Computed values

At the r2SCAN+rVV10 level, the Cu_2 cluster on NH2/H-terminated Si(100)-(2×1) (one NH2 and one H per dimer, all NH2 on the same side of the dimer row) (without surface reaction) (remark: this method missed its lab check; may include a change of the surface itself; an atom lies within the surface; a much lower form may have been missed; rests on an intact structure that is metastable against reacting with the surface; the heaped form may be barely stable, or a saddle) shows an energy of the heaped or upright form less the flat-lying form of 1.34 eV.
At the r2SCAN+rVV10 level, Ag_4 cluster on the bare TiN(111) surface with Ti as the outermost layer (without surface reaction) (remark: this method missed its lab check; a larger cell may hold a lower, longer shape; the program warned about an electronic state; the slab's magnetism may be an artefact) shows an energy of the heaped or upright form less the flat-lying form of 1.25 eV.
At the r2SCAN+rVV10 level, 2-atom Cu cluster on α-SiO2(101) (cristobalite) with a surface Cl density of 4.9 nm⁻² (without surface reaction) (remark: this method missed its lab check) shows an energy of the heaped or upright form less the flat-lying form of 0.42 eV.